With harmonic transition-state theory on r2SCAN+rVV10//rev-vdW-DF2, we obtain for the reaction AlH3Cl* + Rh(CO)2* → RhH(CO)2* + AlH2Cl* on the Al/Rh-terminated RhAl(110) surface (remark: the same calculation in rev-vdW-DF2 missed its lab check on barriers; the saddle has no imaginary mode on a rigid slab) a log10 of the site-normalized forward rate constant in s⁻¹ at unit coverages, 200 °C of 0.7, a log10 of the site-normalized forward rate constant in s⁻¹ at unit coverages, 300 °C of 2.9, a log10 of the site-normalized forward rate constant in s⁻¹ at unit coverages, 400 °C of 4.4 and a log10 of the backward rate constant in site⁻¹ s⁻¹ at 300 °C and unit coverages of 0.8.
With harmonic transition-state theory on optB88-vdW//rev-vdW-DF2, we obtain for the dissociation of adsorbed SiH2Cl2 into adsorbed SiH2Cl and Cl on the Si-terminated (111) surface of C54-phase TiSi2 with 8.8 preadsorbed Si atoms per nm² (periodic surface cell of 1.36 square nanometres) (remark: the same calculation in rev-vdW-DF2 missed its lab check on clean surfaces' barriers) a base-10 logarithm of the forward reaction rate constant in s⁻¹ at 200 °C of 2.7, a base-10 logarithm of the forward reaction rate constant in s⁻¹ at 300 °C of 4.3, a base-10 logarithm of the forward reaction rate constant in s⁻¹ at 400 °C of 5.5, a log10 of the backward rate constant in site⁻¹ s⁻¹ at 300 °C and unit coverages of 1.3 and a log10 γ at 300 °C, γ = reaction probability per gas-surface collision of -7.7.
With harmonic transition-state theory on r2SCAN+rVV10//rev-vdW-DF2, we obtain for C2H6* → C2H5* + H* on Hf/N-terminated HfN(100) (remark: the same calculation in rev-vdW-DF2 missed its lab check on barriers; the program warned about an electronic state) a base-10 logarithm of the forward reaction rate constant in s⁻¹ at 200 °C of 0.3, a base-10 logarithm of the forward reaction rate constant in s⁻¹ at 300 °C of 2.3, a base-10 logarithm of the forward reaction rate constant in s⁻¹ at 400 °C of 3.7, a log10 of the backward rate constant in site⁻¹ s⁻¹ at 300 °C and unit coverages of -2.4 and a log10 γ at 300 °C, γ = reaction probability per gas-surface collision of -9.0.
Calculations on the loss of one H atom from adsorbed CH3OH to the Rh(211) surface, leaving CH2OH* and H* with harmonic transition-state theory on rev-vdW-DF2 (remark: this method missed its lab check on barriers) yield a base-10 logarithm of the forward reaction rate constant in s⁻¹ at 200 °C of 8.4, a base-10 logarithm of the forward reaction rate constant in s⁻¹ at 300 °C of 8.9, a base-10 logarithm of the forward reaction rate constant in s⁻¹ at 400 °C of 9.3, a log10 of the backward rate constant in site⁻¹ s⁻¹ at 300 °C and unit coverages of 5.7 and a log10 γ at 300 °C, γ = reaction probability per gas-surface collision of -0.4.
With harmonic transition-state theory on r2SCAN+rVV10//rev-vdW-DF2, we obtain for AlF2I* → AlFI* + F* on Al/Ir-terminated IrAl(110) (remark: the same calculation in rev-vdW-DF2 missed its lab check on barriers; a pose with a barely broken bond is lower) a base-10 logarithm of the forward reaction rate constant in s⁻¹ at 200 °C of -0.7, a base-10 logarithm of the forward reaction rate constant in s⁻¹ at 300 °C of 1.7 and a base-10 logarithm of the forward reaction rate constant in s⁻¹ at 400 °C of 3.3.
With harmonic transition-state theory on optB88-vdW//rev-vdW-DF2, we obtain for the reaction SiF3N(CH3)2* → SiF2N(CH3)2* + F* on Mo/Si-terminated tetragonal MoSi2(110) (remark: the same calculation in rev-vdW-DF2 missed its lab check on barriers; DFT didn't follow the whole path) a base-10 logarithm of the forward reaction rate constant in s⁻¹ at 200 °C of 7.6, a base-10 logarithm of the forward reaction rate constant in s⁻¹ at 300 °C of 8.3, a base-10 logarithm of the forward reaction rate constant in s⁻¹ at 400 °C of 8.9, a log10 of the backward rate constant in site⁻¹ s⁻¹ at 300 °C and unit coverages of 3.7 and a log10 γ at 300 °C, γ = reaction probability per gas-surface collision of -3.3.
With harmonic transition-state theory on RPBE//rev-vdW-DF2, we obtain for SiHCl2* -> SiHCl* + Cl* on RhSi(011) with the MnP structure, Si-terminated, in the b < a < c setting a base-10 logarithm of the forward reaction rate constant in s⁻¹ at 200 °C of 12.1, a base-10 logarithm of the forward reaction rate constant in s⁻¹ at 300 °C of 12.2, a base-10 logarithm of the forward reaction rate constant in s⁻¹ at 400 °C of 12.3 and a log10 of the backward rate constant in site⁻¹ s⁻¹ at 300 °C and unit coverages of 8.8.
Calculations on the reaction Ni(tmeda)Cl* → Ni(tmeda)* + Cl* on Al/Ni-terminated NiAl(110) (tmeda: tetramethylethylenediamine) with harmonic transition-state theory on optB88-vdW//rev-vdW-DF2 (remark: the same calculation in rev-vdW-DF2 missed its lab check on barriers; no saddle, as the path falls straight to the products) yield a base-10 logarithm of the forward reaction rate constant in s⁻¹ at 200 °C of 11.0, a base-10 logarithm of the forward reaction rate constant in s⁻¹ at 300 °C of 11.3, a base-10 logarithm of the forward reaction rate constant in s⁻¹ at 400 °C of 11.5 and a log10 of the backward rate constant in site⁻¹ s⁻¹ at 300 °C and unit coverages of 11.5.
Calculations on the loss of one H atom from adsorbed CH3C(O)CHC(CH2)O to the Mo(321) surface, leaving CH2C(O)CHC(CH2)O* and H* with harmonic transition-state theory on optB88-vdW//rev-vdW-DF2 (remark: the same calculation in rev-vdW-DF2 missed its lab check on barriers) yield a base-10 logarithm of the forward reaction rate constant in s⁻¹ at 200 °C of 7.4, a base-10 logarithm of the forward reaction rate constant in s⁻¹ at 300 °C of 8.3, a base-10 logarithm of the forward reaction rate constant in s⁻¹ at 400 °C of 9.0 and a log10 of the backward rate constant in site⁻¹ s⁻¹ at 300 °C and unit coverages of 4.4.
With harmonic transition-state theory on RPBE//rev-vdW-DF2, we obtain for the reaction CH3C(CH3)CHC(CH3)CH3* → Hdmpd* + H* on Ru(10-15) (Hdmpd: 2,4-dimethyl-1,3-pentadiene) a base-10 logarithm of the forward reaction rate constant in s⁻¹ at 200 °C of 9.9, a base-10 logarithm of the forward reaction rate constant in s⁻¹ at 300 °C of 10.4, a base-10 logarithm of the forward reaction rate constant in s⁻¹ at 400 °C of 10.7 and a log10 of the backward rate constant in site⁻¹ s⁻¹ at 300 °C and unit coverages of 5.0.
With harmonic transition-state theory on optB88-vdW//rev-vdW-DF2, we obtain for the reaction CH3NHCH2* → CH3NHCH* + H* on Ni(111) (remark: the same calculation in rev-vdW-DF2 missed its lab check on barriers) a base-10 logarithm of the forward reaction rate constant in s⁻¹ at 200 °C of 7.6, a base-10 logarithm of the forward reaction rate constant in s⁻¹ at 300 °C of 8.5, a base-10 logarithm of the forward reaction rate constant in s⁻¹ at 400 °C of 9.2 and a log10 of the backward rate constant in site⁻¹ s⁻¹ at 300 °C and unit coverages of 7.8.
With harmonic transition-state theory on r2SCAN+rVV10//rev-vdW-DF2, we obtain for the reaction Al(N(CH3)2)3Cl* → Al(N(CH3)2)3* + Cl* on Al/Co-terminated CoAl(110) (remark: the same calculation in rev-vdW-DF2 missed its lab check on barriers; the slab's lower magnetic state isn't used) a base-10 logarithm of the forward reaction rate constant in s⁻¹ at 200 °C of 9.1, a base-10 logarithm of the forward reaction rate constant in s⁻¹ at 300 °C of 9.9, a base-10 logarithm of the forward reaction rate constant in s⁻¹ at 400 °C of 10.4 and a log10 of the backward rate constant in site⁻¹ s⁻¹ at 300 °C and unit coverages of 4.3.